Computed values

DFT (r2SCAN) run on TiSi2 (Fddd), Sn on Ti's site finished: Bader charge of Sn = 0.22 e, magnetic moment of Sn = 0.0 μB, relaxation volume = 11.5 Å³, shortest Sn-Si distance = 2.74 Å, shortest Sn-Ti distance = 3.18 Å